DFT (PBEsol) predicts that Zn₂Ge₃ (space group C2/m) (lattice fixed to that of Mg₂Ge₃) has an average nearest-neighbor distance of 2.901 Å and a ⟨d⟩ from the Zn site to its 9 NNs of 2.924 Å. r²SCAN+D3(BJ) gives La₃TiO₄Cl₅ (space group Pnma) a m_h* (harmonic average over directions) of 0.919 mₑ.